DFT results

With r²SCAN+rVV10 shifted to the HSE06 gap, we obtain for C13H9ClN2O4 (space group P-1) an index of refraction at 589 nm along a principal axis tilted 38° from a of 1.53, a 589 nm refractive index along an indicatrix axis inclined at 43° to b of 1.94 and a refractive index at 589 nm at 47° to the c axis of 2.09. Calculations on Tl3Nd2SmSe6 (thallium neodymium samarium selenide) (space group C2/m) with r²SCAN+rVV10 shifted to the HSE06 gap yield a refractive index for 589 nm light polarised parallel to the b-axis of 2.99, a refractive index na at 589 nm of 2.99 and a n(589 nm, E ⊥ ab) of 3.05. Calculations on NaFeInF6 (space group P42nm) with r²SCAN+U shifted to the HSE06 gap yield a n⊥c (λ = 589 nm) of 1.48 and a RI at 589 nm (along c) of 1.50. With r²SCAN+U+rVV10 shifted to the HSE06 gap, we obtain for K2PbCoCl6 (potassium lead cobalt chloride) (space group P-1) a 589 nm refractive index along an indicatrix axis inclined at 44° to b of 1.86, a refractive index at 589 nm at 15° to the c axis of 1.87 and a 589 nm refractive index along an indicatrix axis inclined at 48° to b of 1.89. With r²SCAN+rVV10 shifted to the HSE06 gap, we obtain for SrAgSbSe3 (space group P21/m) a refractive index na at 589 nm of 3.72, a n(589 nm, E ⊥ ab) of 3.83 and a refractive index for 589 nm light polarised parallel to the b-axis of 4.25. Calculations on Li3Mg5PbSb3 (space group R3m) with r²SCAN+rVV10 shifted to the HSE06 gap yield a n⊥c (λ = 589 nm) of 4.24 and a RI at 589 nm (along c) of 3.89. With r²SCAN shifted to the HSE06 gap, we obtain for NaLiHg2F6 (sodium lithium mercury fluoride) (space group R-3) a n⊥c (λ = 589 nm) of 1.70 and a RI at 589 nm (along c) of 1.63. Calculations on CsRbSn2Bi2 (space group P3m1) with r²SCAN shifted to the HSE06 gap+SOC yield a n⊥c (λ = 589 nm) of 3.95 and a RI at 589 nm (along c) of 3.13. With r²SCAN+U shifted to the HSE06 gap, we obtain for Ca2MnSbO6 (space group P-1) an index of refraction at 589 nm along a principal axis tilted 45° from a of 1.99, an index of refraction at 589 nm along a principal axis tilted 46° from a of 2.11 and a refractive index at 589 nm at 34° to the c axis of 2.11. With r²SCAN+U shifted to the HSE06 gap, we obtain for CsV2P5O16 (space group Pc) an index of refraction at 589 nm along a principal axis tilted 32° from a of 1.62, a refractive index at 589 nm at 54° to the c axis of 1.63 and a refractive index for 589 nm light polarised parallel to the b-axis of 1.64. With r²SCAN+U shifted to the HSE06 gap, we obtain for Cr3V(PO4)6 (space group P1) a refractive index at 589 nm at 20° to the c axis of 1.89, an index of refraction at 589 nm along a principal axis tilted 20° from a of 2.22 and a 589 nm refractive index along an indicatrix axis inclined at 24° to b of 2.27. With r²SCAN+rVV10 shifted to the HSE06 gap, we obtain for Cs2Au2TiTe4 (cesium gold titanium telluride) (space group C222) a refractive index na at 589 nm of 3.73, a refractive index for 589 nm light polarised parallel to the b-axis of 4.03 and a RI at 589 nm (along c) of 3.68.